TaW3S7Se (P3m1), +3% biaxial strain in the (0001) plane, other dimensions held; PBE+D3(BJ); density of states within about 0.4 eV of the Fermi level: 0.180 states/eV per atom; energy relative to the unstrained cell: 26.81 meV/atom; mean in-plane stress, positive in tension: 7.618 GPa
Mo3ReS8 (Pmm2); GFN1-xTB (tight binding) (remark: doubtful: it relaxed to a cell whose proportions differ from the given one's by over 8%); density of states within about 0.4 eV of the Fermi level: 0.275 states/eV per atom; shear modulus (Hill average): 19.65 GPa; Young's modulus (Hill average): 52.34 GPa; Poisson's ratio (Hill average): 0.332
hexagonal MoN₆Ta₅ (P-6m2), +1.2% biaxial strain in the (0001) plane; WC; density of states within about 0.4 eV of the Fermi level: 0.173 states/eV per atom
hexagonal MoS₈TaV₂ (P-6m2), +1.5% biaxial strain in the (0001) plane; DFT-PBEsol; density of states within about 0.4 eV of the Fermi level: 0.417 states/eV per atom; spin polarisation near the Fermi level: -18.73 %; largest spin moment on one atom: 0.967 μB
monoclinic NbRu₂Si₂Zr (Pm), +1% uniaxial strain along [100]; DFT-PBE; density of states within about 0.4 eV of the Fermi level: 0.653 states/eV per atom; energy relative to the unstrained cell: 0.915 meV/atom; uniaxial stress, positive in tension: 1.982 GPa
NiAs-type CrTe (P6₃/mmc), spins alternating (10-10) planes; DFT-PBEsol; density of states within about 0.4 eV of the Fermi level: 0.678 states/eV per atom; largest spin moment on one atom: 3.255 μB; energy relative to the ferromagnetic start: 74.40 meV per Cr atom; vs experiment: CrTe (NiAs type, P63/mmc): ordered moment 2.45 μB (for Cr)
rhombohedral B₇N₄P₃ (R3m); DFT-PBEsol; density of states within about 0.4 eV of the Fermi level: 0.045 states/eV per atom
orthorhombic LaO₃V (Pnma), +1% biaxial strain in the (001) plane; DFT-PBE; density of states within about 0.4 eV of the Fermi level: 0.494 states/eV per atom; spin polarisation near the Fermi level: 97.45 %; largest spin moment on one atom: 1.765 μB; energy relative to the unstrained cell: 1.552 meV/atom; mean in-plane stress, positive in tension: 2.272 GPa; vs experiment: unstrained LaO3V (Pnma): ordered moment 1.2 μB (for V)
hexagonal C₃V₄Zr (P6₃/mmc), at 5 GPa; DFT (LDA); density of states within about 0.4 eV of the Fermi level: 0.658 states/eV per atom
orthorhombic Si₁₁Sn (C222), at 3 GPa; DFT-r2SCAN; density of states within about 0.4 eV of the Fermi level: 0.335 states/eV per atom
monoclinic IrO₈Ta₃ (P2/m); DFT (LDA) (remark: doubtful); density of states within about 0.4 eV of the Fermi level: 0.322 states/eV per atom
monoclinic Mo₃S₅Se₃Ta (Pm), -0.75% uniaxial strain along [001]; DFT-r2SCAN; density of states within about 0.4 eV of the Fermi level: 0.215 states/eV per atom
Si2CGe (Cm), -2% biaxial strain in the (001) plane; DFT-PBEsol; density of states within about 0.4 eV of the Fermi level: 0.164 states/eV per atom; mean in-plane stress, positive in tension: -4.558 GPa
monoclinic O₅Ti₃ (C2/m); DFT-PBEsol (remark: doubtful); density of states within about 0.4 eV of the Fermi level: 0.373 states/eV per atom
monoclinic Au₂CuSn₃ (C2/m), +0.5% biaxial strain in the (001) plane; DFT-PBE; density of states within about 0.4 eV of the Fermi level: 0.387 states/eV per atom; energy relative to the unstrained cell: 0.241 meV/atom; mean in-plane stress, positive in tension: 0.492 GPa
monoclinic Ni₃PtSi₄Ti₄ (Pm), +2.4% biaxial strain in the (001) plane; r2SCAN+rVV10 (remark: doubtful: the average over energy may be far from the value at the Fermi level itself, and can even change the other way); density of states within about 0.4 eV of the Fermi level: 0.496 states/eV per atom